With Boltzmann equation in PET-MAD, on a structure that the potential relaxed and DFT didn't, we obtain for monoclinic CsSb in P21/c (temperature: 300) a relative coherence contribution to the lattice thermal conductivity at 300 K (BTE, machine-learned potential) of 20.00 %, a four-phonon scattering rate normalized to the total rate for heat-carrying phonons at 300 K (BTE with MLP force constants) of 19.0 %, a κ-weighted median phonon MFP (MLIP, BTE, 300 K) of 9.4 nm, a 300 K lattice thermal conductivity (LTC) along a from the Peierls–Boltzmann equation using a machine-learned potential of 0.26 W/m·K, a MLIP-based phonon thermal conductivity in the b direction at 300 K from Boltzmann transport theory of 0.49 W/m·K and a κL along c at 300 K (MLIP-BTE) of 0.34 W/m·K.